Calculated properties

SiO2 (space group P6322), neutral O vacancy (site 2 of 2), 36-atom cell, Si-rich by TPSS (remark: doubtful: it includes the strain energy of another functional's geometry) → ΔE_f 0.93 eV
WTi7C4 (space group R3m), neutral carbon interstitial, 24-atom cell, from the pure elements by optB88-vdW (remark: doubtful: it includes the strain energy of another functional's geometry) → ΔE_f -2.28 eV
PtPd2 (space group P-3m1), neutral Pd vacancy (next to 9 Pd and 3 Pt), 24-atom cell, Pd-rich by DFT-r2SCAN → ΔE_f 1.03 eV
rocksalt hafnium monocarbide (space group Fm-3m), neutral hafnium vacancy, 32-atom cell, C-rich by PET-MAD-S 1.6 (machine-learned potential) → ΔE_f 6.89 eV
SnMoS2Se2 (space group P3m1), neutral S-on-Mo antisite (site 1 of 2), 36-atom cell, from the pure elements by r2SCAN+rVV10 → ΔE_f 4.63 eV
Y2PCl3 (space group P4/mmm), neutral phosphorus interstitial, 24-atom cell, from the pure elements by DFT-r2SCAN → ΔE_f 2.88 eV
Zr2Ga (space group I4/mcm), neutral Ga vacancy, 24-atom cell, Zr-rich by DFT-PBE → ΔE_f 1.09 eV
MoTaSe4 (space group P-6m2), neutral selenium vacancy (next to 3 Ta), 24-atom cell, from the pure elements by SCAN (remark: doubtful: it includes the strain energy of another functional's geometry) → ΔE_f 2.75 eV
cadmium selenide (space group Cmc2_1), neutral selenium vacancy, under -0.8% of biaxial strain in the (11-20) plane, 32-atom cell, Cd-rich by PET-OMat-S (machine-learned potential) → ΔE_f 1.10 eV
Ga5InN6 (space group P1), neutral gallium vacancy (site 4 of 5), 24-atom cell, from the pure elements by MACE-MPA-0 (machine-learned potential) → ΔE_f 6.73 eV
ZnMg2CdO4 (space group Pm), neutral cadmium interstitial, 32-atom cell, from the pure elements by SevenNet-l3i5 (machine-learned potential) → ΔE_f 3.15 eV
C15 Zn2Zr (space group Fd-3m), neutral zinc-on-zirconium antisite defect, 24-atom cell, Zr-rich by PET-MAD-S 1.6 (machine-learned potential) → ΔE_f 1.20 eV